| Compound | Case | Method | Remark | Result |
|---|---|---|---|---|
| amorphous In-Ga-Zn oxide (In:Ga:Zn = 5:1:6) | O atom (bonded to 2 In, 1 Ga and 1 Zn; 2.85 Å from the defect) at an O vacancy holding two H (charge +2; as one H on metal and a hydroxyl; the missing O was bonded to 3 In; nearest metals In at 2.0 Å, In at 2.3 Å, In at 2.6 Å, In at 2.9 Å and In at 3.3 Å) | HSE06 on r2SCAN geometries | such values missed their lab check; a learned potential made the glass | ¹⁷O quadrupolar coupling constant C_Q -2.99 MHz |
| a-GaZnO (Ga:Zn = 2:1) | O atom (of a hydroxyl; neighbours Ga at 1.91 Å (which has 4 O), Ga at 2.02 Å (4 O); H at 0.975 Å; 0.97 Å from the defect) at an O vacancy holding two H (charge +2; as one H on metal and a hydroxyl; the missing O was bonded to 3 Ga; nearest metals Ga at 1.6 Å, Ga at 2.0 Å, Ga at 2.7 Å, Ga at 3.4 Å and Ga at 3.4 Å) | DFT-r2SCAN | such values missed their lab check; a learned potential made the glass; includes a lasting rearrangement of the glass | ¹⁷O quadrupolar coupling constant C_Q -6.28 MHz; EFG asymmetry parameter η 0.60 |
| a-InGaO (In:Ga = 1:1) | O atom (bonded to 3 Ga at 1.86 to 1.89 Å), quenched structure 4, no defects | HSE06 on r2SCAN geometries | such values missed their lab check; a learned potential made the glass | ¹⁷O quadrupolar coupling constant C_Q 6.43 MHz |
| a-InGaZnO4 model prepared by cooling at 3 K/ps | O atom (bonded to 1 In, 1 Ga and 1 Zn; 2.62 Å from the defect) at an O vacancy (charge +2; the missing O was bonded to 3 In; nearest metals In at 2.3 Å, In at 2.6 Å, In at 2.7 Å, Ga at 2.8 Å and Ga at 3.1 Å) | DFT-r2SCAN | such values missed their lab check; a learned potential made the glass | ¹⁷O quadrupolar coupling constant C_Q 4.59 MHz; EFG asymmetry parameter η 0.09 |
| a-InGaZnO (In:Ga:Zn = 3:1:2) | O atom (bonded to 2 In and 1 Zn; to 3 In and 1 Zn without the defect; 2.41 Å from the defect) at an O vacancy (charge +2; the missing O was bonded to 3 In and 1 Zn; nearest metals Zn at 1.9 Å, In at 2.3 Å, In at 2.4 Å, In at 2.6 Å and In at 3.4 Å) | DFT-r2SCAN | such values missed their lab check; a learned potential made the glass; includes a lasting rearrangement of the glass | ¹⁷O quadrupolar coupling constant C_Q 3.78 MHz; EFG asymmetry parameter η 0.85 |
| a-InGaZnO (In:Ga:Zn = 1:1:2) | O atom (bonded to 1 Ga and 3 Zn; 2.96 Å from the defect) at interstitial H (charge +1; as a hydroxyl; nearest metals In at 2.5 Å, In at 2.6 Å, Zn at 2.7 Å, In at 2.8 Å and Zn at 2.8 Å) | DFT-r2SCAN | such values missed their lab check; a learned potential made the glass | ¹⁷O quadrupolar coupling constant C_Q 2.10 MHz; EFG asymmetry parameter η 0.62 |
| amorphous In2O3 | O atom (bonded to 3 In; to 4 In without the defect; 2.74 Å from the defect) at an O vacancy (charge +2; the missing O was bonded to 3 In; nearest metals In at 2.5 Å, In at 2.7 Å, In at 2.8 Å, In at 2.9 Å and In at 3.6 Å) | LAK on r2SCAN geometries | such values missed their lab check; a learned potential made the glass | ¹⁷O quadrupolar coupling constant C_Q 4.78 MHz |
| amorphous In-Ga-Zn oxide (In:Ga:Zn = 4:2:3) | O atom (neighbours Zn at 1.91 Å (which has 4 O), Zn at 1.94 Å (4 O), In at 2.01 Å (5 O); 3.25 Å from the defect) at an O vacancy (charge +2; the missing O was bonded to 1 In, 1 Ga and 1 Zn; nearest metals Zn at 2.2 Å, In at 2.2 Å, Ga at 2.3 Å, Zn at 3.3 Å and In at 3.4 Å) | DFT-r2SCAN | such values missed their lab check; a learned potential made the glass | ¹⁷O quadrupolar coupling constant C_Q -4.02 MHz; EFG asymmetry parameter η 0.81 |
| a-InGaZnO (In:Ga:Zn = 2:1:1) | O atom (bonded to 2 In and 1 Ga at 1.79 to 2.13 Å), quenched structure 5, no defects | LAK on r2SCAN geometries | such values missed their lab check; a learned potential made the glass | ¹⁷O quadrupolar coupling constant C_Q 4.43 MHz |
| amorphous In-Ga-Zn oxide (In:Ga:Zn = 2:2:1) | O atom (bonded to 1 In, 2 Ga and 1 Zn at 1.88 to 2.26 Å), defect-free, quenched sample 6 | LAK on r2SCAN geometries | such values missed their lab check; a learned potential made the glass; the sign means little, as η is near 1 | ¹⁷O quadrupolar coupling constant C_Q 2.91 MHz |
| a-InGaO (In:Ga = 3:1) | O atom (bonded to 4 In at 2.18 to 2.31 Å) (the higher in coupling of 2 such), quenched structure 2, no defects | DFT-r2SCAN | such values missed their lab check; a learned potential made the glass | ¹⁷O quadrupolar coupling constant C_Q -2.61 MHz; EFG asymmetry parameter η 0.40 |
| a-InZnO (In:Zn = 1:1) | O atom (bonded to 1 In and 3 Zn; 3.94 Å from the defect) at interstitial H (charge +1; as a hydroxyl; nearest metals Zn at 2.4 Å, In at 2.5 Å, Zn at 2.6 Å, In at 2.6 Å and In at 2.7 Å) | DFT-r2SCAN | such values missed their lab check; a learned potential made the glass | ¹⁷O quadrupolar coupling constant C_Q -3.56 MHz; EFG asymmetry parameter η 0.26 |